Computed values

We ran PBEsol on the (010) surface of KSr2RuO5 (Immm) (9.1 Å film) (remark: not the ground state; doubtful) and found that its workfunction is 4.09 eV. We ran HSE06 on ReNbS2Te2(110) (No. 44) (15.3 Å film) and found that its workfunction is 4.81 eV. We ran PBEsol on GaFe5Ti4(101) (No. 123) (11.4 Å film) and found that its workfunction is 3.78 eV. When the (110) surface of Sc4AsSe4 (I4/m) (12.0 Å film) is calculated with HSE06, the workfunction is 3.57 eV.